Computed values

CuCoMnTe3 (space group P2_1/m, no. 11); r2SCAN+rVV10; layer thickness z_max − z_min from atomic coordinates: 3.73 angstrom; basal spacing of the crystal: 6.85 angstrom; distance of closest approach between atoms of different layers: 3.84 angstrom
Ba8Pt3Au (space group R-3m); r2SCAN+rVV10; layer thickness z_max − z_min from atomic coordinates: 3.32 angstrom; monolayer strain on release from the crystal: 0.3 %; basal spacing of the crystal: 7.45 angstrom; distance of closest approach between atoms of different layers: 4.80 angstrom
Mo2Sb2O11 (space group R-3m, no. 166); r2SCAN+rVV10; layer thickness z_max − z_min from atomic coordinates: 8.98 angstrom; monolayer strain on release from the crystal: 0.4 %; basal spacing of the crystal: 8.27 angstrom; distance of closest approach between atoms of different layers: 3.17 angstrom
BaSrIrCu (space group R3m, no. 160); r2SCAN+rVV10; layer thickness z_max − z_min from atomic coordinates: 3.89 angstrom; monolayer strain on release from the crystal: 0.7 %; basal spacing of the crystal: 8.06 angstrom; distance of closest approach between atoms of different layers: 4.78 angstrom
MnTeSe4 (space group C2/m); r2SCAN+rVV10; layer thickness z_max − z_min from atomic coordinates: 3.15 angstrom; basal spacing of the crystal: 5.93 angstrom; distance of closest approach between atoms of different layers: 3.45 angstrom
TaS5 (space group P2_1/m, no. 11); r2SCAN+rVV10; layer thickness z_max − z_min from atomic coordinates: 4.19 angstrom; basal spacing of the crystal: 6.27 angstrom; distance of closest approach between atoms of different layers: 3.57 angstrom
KGeH (space group P2_1/m, no. 11); r2SCAN+rVV10; layer thickness z_max − z_min from atomic coordinates: 3.93 angstrom; basal spacing of the crystal: 6.33 angstrom; distance of closest approach between atoms of different layers: 3.65 angstrom
ZnMnCl4 (space group P2/m, no. 10); r2SCAN+U+rVV10; layer thickness z_max − z_min from atomic coordinates: 2.78 angstrom; monolayer strain on release from the crystal: 0.0 %; basal spacing of the crystal: 5.81 angstrom; distance of closest approach between atoms of different layers: 3.64 angstrom
MnTaTe4 (space group C2/m, no. 12); r2SCAN+rVV10; layer thickness z_max − z_min from atomic coordinates: 3.42 angstrom; basal spacing of the crystal: 6.49 angstrom; distance of closest approach between atoms of different layers: 3.84 angstrom
Zn2P2Se6 (space group R-3); r2SCAN+rVV10; layer thickness z_max − z_min from atomic coordinates: 3.35 angstrom; monolayer strain on release from the crystal: 0.0 %; basal spacing of the crystal: 6.67 angstrom; distance of closest approach between atoms of different layers: 3.92 angstrom
WS2 (space group P6_3/mmc, no. 194); r2SCAN+rVV10; layer thickness z_max − z_min from atomic coordinates: 3.12 angstrom; monolayer strain on release from the crystal: 0.0 %; basal spacing of the crystal: 6.25 angstrom; distance of closest approach between atoms of different layers: 3.62 angstrom
LaMgGeBr (space group R-3m, no. 166); r2SCAN+rVV10; layer thickness z_max − z_min from atomic coordinates: 10.56 angstrom; monolayer strain on release from the crystal: -0.2 %; basal spacing of the crystal: 13.41 angstrom; distance of closest approach between atoms of different layers: 3.89 angstrom
InSe (space group P-6m2, no. 187); r2SCAN+rVV10; layer thickness z_max − z_min from atomic coordinates: 5.33 angstrom; monolayer strain on release from the crystal: -0.3 %; basal spacing of the crystal: 8.42 angstrom; distance of closest approach between atoms of different layers: 3.87 angstrom
La2PI2 (space group P-3m1); r2SCAN+rVV10; layer thickness z_max − z_min from atomic coordinates: 7.50 angstrom; monolayer strain on release from the crystal: 0.0 %; basal spacing of the crystal: 10.91 angstrom; distance of closest approach between atoms of different layers: 4.24 angstrom
MgWO4 (space group C2/c, no. 15); r2SCAN+rVV10; layer thickness z_max − z_min from atomic coordinates: 4.40 angstrom; basal spacing of the crystal: 6.00 angstrom; distance of closest approach between atoms of different layers: 2.82 angstrom
RuOCl2 (space group Immm, no. 71); r2SCAN+rVV10; layer thickness z_max − z_min from atomic coordinates: 3.25 angstrom; basal spacing of the crystal: 5.62 angstrom; distance of closest approach between atoms of different layers: 3.50 angstrom
Ge2VBr6 (space group C2/m, no. 12); r2SCAN+U+rVV10; layer thickness z_max − z_min from atomic coordinates: 3.31 angstrom; basal spacing of the crystal: 6.29 angstrom; distance of closest approach between atoms of different layers: 3.82 angstrom
Ni3Ge2O5(OH)4 (space group P31m, no. 157); r2SCAN+U+rVV10; layer thickness z_max − z_min from atomic coordinates: 5.39 angstrom; monolayer strain on release from the crystal: 0.0 %; basal spacing of the crystal: 7.35 angstrom; distance of closest approach between atoms of different layers: 1.94 angstrom
Tl2CN2 (space group P-1, no. 2); r2SCAN+rVV10; layer thickness z_max − z_min from atomic coordinates: 3.85 angstrom; basal spacing of the crystal: 5.52 angstrom; distance of closest approach between atoms of different layers: 3.41 angstrom
Fe(OH)Cl (space group P2_1/c, no. 14); r2SCAN+U+rVV10; layer thickness z_max − z_min from atomic coordinates: 3.63 angstrom; basal spacing of the crystal: 5.62 angstrom; distance of closest approach between atoms of different layers: 2.22 angstrom
NiVTe4 (space group P2/m); r2SCAN+rVV10; layer thickness z_max − z_min from atomic coordinates: 3.24 angstrom; basal spacing of the crystal: 5.82 angstrom; distance of closest approach between atoms of different layers: 3.50 angstrom
InOF (space group Pmmn, no. 59); r2SCAN+rVV10; layer thickness z_max − z_min from atomic coordinates: 4.60 angstrom; basal spacing of the crystal: 5.58 angstrom; distance of closest approach between atoms of different layers: 2.78 angstrom
MnV2Te6 (space group C2/m, no. 12); r2SCAN+rVV10; layer thickness z_max − z_min from atomic coordinates: 3.58 angstrom; basal spacing of the crystal: 6.27 angstrom; distance of closest approach between atoms of different layers: 3.76 angstrom
MnGe3Br8 (space group R-3m, no. 166); r2SCAN+U+rVV10; layer thickness z_max − z_min from atomic coordinates: 3.25 angstrom; monolayer strain on release from the crystal: 0.0 %; basal spacing of the crystal: 6.31 angstrom; distance of closest approach between atoms of different layers: 3.84 angstrom
Sn2SeS3 (space group Cm); r2SCAN+rVV10; layer thickness z_max − z_min from atomic coordinates: 3.07 angstrom; monolayer strain on release from the crystal: -0.2 %; basal spacing of the crystal: 6.05 angstrom; distance of closest approach between atoms of different layers: 3.67 angstrom
Ca4C3S (space group R3m, no. 160); r2SCAN+rVV10; layer thickness z_max − z_min from atomic coordinates: 8.73 angstrom; monolayer strain on release from the crystal: -0.2 %; basal spacing of the crystal: 12.21 angstrom; distance of closest approach between atoms of different layers: 4.10 angstrom
MgPTe3 (space group R-3, no. 148); r2SCAN+rVV10; layer thickness z_max − z_min from atomic coordinates: 3.69 angstrom; monolayer strain on release from the crystal: -0.2 %; basal spacing of the crystal: 7.12 angstrom; distance of closest approach between atoms of different layers: 4.11 angstrom
NiO2 (space group P6_3mc, no. 186); r2SCAN+U+rVV10; layer thickness z_max − z_min from atomic coordinates: 1.89 angstrom; monolayer strain on release from the crystal: -0.2 %; basal spacing of the crystal: 4.35 angstrom; distance of closest approach between atoms of different layers: 2.94 angstrom
Ti2TeSe3 (space group Pm, no. 6); r2SCAN+rVV10; layer thickness z_max − z_min from atomic coordinates: 3.31 angstrom; monolayer strain on release from the crystal: 0.0 %; basal spacing of the crystal: 6.32 angstrom; distance of closest approach between atoms of different layers: 3.68 angstrom
FeGa2S4 (space group P-3m1, no. 164); r2SCAN+rVV10; layer thickness z_max − z_min from atomic coordinates: 9.02 angstrom; monolayer strain on release from the crystal: 0.0 %; basal spacing of the crystal: 12.18 angstrom; distance of closest approach between atoms of different layers: 3.81 angstrom
AuTe2Cl (space group Cmcm, no. 63); r2SCAN+rVV10; layer thickness z_max − z_min from atomic coordinates: 3.62 angstrom; basal spacing of the crystal: 5.99 angstrom; distance of closest approach between atoms of different layers: 3.24 angstrom
InOCl (space group Pmmn, no. 59); r2SCAN+rVV10; layer thickness z_max − z_min from atomic coordinates: 5.60 angstrom; basal spacing of the crystal: 8.06 angstrom; distance of closest approach between atoms of different layers: 3.66 angstrom